{"formula": "HfSe2", "sg": "P-3m1, #164", "case": "temperature: 600, bands: hse06, carriers: electrons, doping: 19", "xc": "AMSET without the carriers' screening of phonons (r²SCAN's bands fitted to HSE06's, with spin-orbit coupling)", "n-type Seebeck coefficient S (10¹⁹ cm⁻³, 600 K, AMSET) [μV/K]": -456, "AMSET power factor at 600 K and optimal electron doping [μW/(cm K²)]": 28.2, "maximum n-type power factor along the best axis at 600 K (AMSET) [μW/(cm K²)]": 42.3, "n-type power factor anisotropy at 600 K (AMSET, best-axis peak over worst-axis value at the same doping)": 47.6, "peak dimensionless figure of merit for electron carriers at 600 K with an assumed phonon thermal conductivity κ_ph": 0.77}
{"formula": "CuMg2GaSe4", "sg": "I-4", "case": "temperature: 600, bands: hse06, carriers: electrons, doping: 19", "xc": "AMSET without the carriers' screening of phonons (r²SCAN's bands fitted to HSE06's, with spin-orbit coupling)", "n-type Seebeck coefficient S (10¹⁹ cm⁻³, 600 K, AMSET) [μV/K]": -180, "AMSET power factor at 600 K and optimal electron doping [μW/(cm K²)]": 4.4, "maximum n-type power factor along the best axis at 600 K (AMSET) [μW/(cm K²)]": 4.5, "n-type power factor anisotropy at 600 K (AMSET, best-axis peak over worst-axis value at the same doping)": 1.1, "peak dimensionless figure of merit for electron carriers at 600 K with an assumed phonon thermal conductivity κ_ph": 0.22}
{"formula": "Pb2Sb2Te4S", "sg": "P-3m1, #164", "case": "temperature: 600, bands: hse06, carriers: electrons, doping: 19", "xc": "AMSET without the carriers' screening of phonons (r²SCAN's bands fitted to HSE06's, with spin-orbit coupling)", "n-type Seebeck coefficient S (10¹⁹ cm⁻³, 600 K, AMSET) [μV/K]": -155, "AMSET power factor at 600 K and optimal electron doping [μW/(cm K²)]": 13.5, "maximum n-type power factor along the best axis at 600 K (AMSET) [μW/(cm K²)]": 28.1, "n-type power factor anisotropy at 600 K (AMSET, best-axis peak over worst-axis value at the same doping)": 1.6, "peak dimensionless figure of merit for electron carriers at 600 K with an assumed phonon thermal conductivity κ_ph": 0.28}
{"formula": "Ge3P4", "sg": "I-42m", "case": "temperature: 600, bands: hse06, carriers: electrons, doping: 19", "xc": "AMSET without the carriers' screening of phonons (r²SCAN's bands fitted to HSE06's, with spin-orbit coupling)", "n-type Seebeck coefficient S (10¹⁹ cm⁻³, 600 K, AMSET) [μV/K]": -266, "AMSET power factor at 600 K and optimal electron doping [μW/(cm K²)]": 24.3, "maximum n-type power factor along the best axis at 600 K (AMSET) [μW/(cm K²)]": 35.7, "n-type power factor anisotropy at 600 K (AMSET, best-axis peak over worst-axis value at the same doping)": 1.9, "peak dimensionless figure of merit for electron carriers at 600 K with an assumed phonon thermal conductivity κ_ph": 0.88}
{"formula": "Mg2CdTe3", "sg": "Imm2", "case": "temperature: 600, bands: hse06, carriers: electrons, doping: 19", "xc": "AMSET without the carriers' screening of phonons (r²SCAN's bands fitted to HSE06's, with spin-orbit coupling)", "n-type Seebeck coefficient S (10¹⁹ cm⁻³, 600 K, AMSET) [μV/K]": -176, "AMSET power factor at 600 K and optimal electron doping [μW/(cm K²)]": 3.7, "maximum n-type power factor along the best axis at 600 K (AMSET) [μW/(cm K²)]": 3.9, "n-type power factor anisotropy at 600 K (AMSET, best-axis peak over worst-axis value at the same doping)": 1.1, "peak dimensionless figure of merit for electron carriers at 600 K with an assumed phonon thermal conductivity κ_ph": 0.19}
{"formula": "Ga3CuAs2Te2", "sg": "P-4m2, #115", "xc": "AMSET without the carriers' screening of phonons (r²SCAN's bands fitted to HSE06's, with spin-orbit coupling)", "n-type Seebeck coefficient S (10¹⁹ cm⁻³, 600 K, AMSET) [μV/K]": -214, "Fröhlich scattering rate for electrons in the pristine material at 600 K [per ps]": 14.2, "fraction of electron scattering due to polar phonons in the pure crystal at 600 K [%]": 86, "AMSET n-type conductivity at 600 K for n = 10¹⁹ cm⁻³ [S/cm]": 619}
{"formula": "BeCu2SiTe4", "sg": "I-42m, #121", "xc": "AMSET without the carriers' screening of phonons (r²SCAN's bands fitted to HSE06's, with spin-orbit coupling)", "n-type Seebeck coefficient S (10¹⁹ cm⁻³, 600 K, AMSET) [μV/K]": -286, "Fröhlich scattering rate for electrons in the pristine material at 600 K [per ps]": 18.9, "fraction of electron scattering due to polar phonons in the pure crystal at 600 K [%]": 80, "AMSET n-type conductivity at 600 K for n = 10¹⁹ cm⁻³ [S/cm]": 204}
{"formula": "orthorhombic GeTe", "xc": "AMSET without the carriers' screening of phonons (r²SCAN's bands fitted to HSE06's, with spin-orbit coupling)", "n-type Seebeck coefficient S (10¹⁹ cm⁻³, 600 K, AMSET) [μV/K]": -282, "Fröhlich scattering rate for electrons in the pristine material at 600 K [per ps]": 36.2}
{"formula": "sulvanite Cu3NbSe4", "sg": "P-43m", "xc": "AMSET without the carriers' screening of phonons (r²SCAN's bands fitted to HSE06's, with spin-orbit coupling)", "n-type Seebeck coefficient S (10¹⁹ cm⁻³, 600 K, AMSET) [μV/K]": -514, "Fröhlich scattering rate for electrons in the pristine material at 600 K [per ps]": 19.0, "fraction of electron scattering due to polar phonons in the pure crystal at 600 K [%]": 69, "AMSET n-type conductivity at 600 K for n = 10¹⁹ cm⁻³ [S/cm]": 47}
{"formula": "ordered GaSb0.5P0.5", "sg": "I-42d, #122", "xc": "AMSET without the carriers' screening of phonons (r²SCAN's bands fitted to HSE06's, with spin-orbit coupling)", "n-type Seebeck coefficient S (10¹⁹ cm⁻³, 600 K, AMSET) [μV/K]": -390, "Fröhlich scattering rate for electrons in the pristine material at 600 K [per ps]": 17.3}
{"formula": "In2BaSb4", "sg": "Pnma, #62", "xc": "AMSET without the carriers' screening of phonons (r²SCAN's bands fitted to HSE06's, with spin-orbit coupling)", "n-type Seebeck coefficient S (10¹⁹ cm⁻³, 600 K, AMSET) [μV/K]": -312, "Fröhlich scattering rate for electrons in the pristine material at 600 K [per ps]": 59.3, "fraction of electron scattering due to polar phonons in the pure crystal at 600 K [%]": 92}
{"formula": "ordered MgSe0.5S0.5", "sg": "R-3m, #166", "case": "temperature: 600, bands: hse06, carriers: electrons, doping: 19", "xc": "AMSET without the carriers' screening of phonons (r²SCAN's bands fitted to HSE06's, with spin-orbit coupling)", "n-type Seebeck coefficient S (10¹⁹ cm⁻³, 600 K, AMSET) [μV/K]": -317, "AMSET power factor at 600 K and optimal electron doping [μW/(cm K²)]": 7.5, "maximum n-type power factor along the best axis at 600 K (AMSET) [μW/(cm K²)]": 7.5, "n-type power factor anisotropy at 600 K (AMSET, best-axis peak over worst-axis value at the same doping)": 1.0, "peak dimensionless figure of merit for electron carriers at 600 K with an assumed phonon thermal conductivity κ_ph": 0.32}
{"formula": "LiGaTeS", "sg": "Pna21", "case": "temperature: 600, bands: hse06, carriers: electrons, doping: 19", "xc": "AMSET without the carriers' screening of phonons (r²SCAN's bands fitted to HSE06's, with spin-orbit coupling)", "n-type Seebeck coefficient S (10¹⁹ cm⁻³, 600 K, AMSET) [μV/K]": -528, "AMSET power factor at 600 K and optimal electron doping [μW/(cm K²)]": 12.9, "maximum n-type power factor along the best axis at 600 K (AMSET) [μW/(cm K²)]": 14.7, "n-type power factor anisotropy at 600 K (AMSET, best-axis peak over worst-axis value at the same doping)": 1.5, "peak dimensionless figure of merit for electron carriers at 600 K with an assumed phonon thermal conductivity κ_ph": 0.59}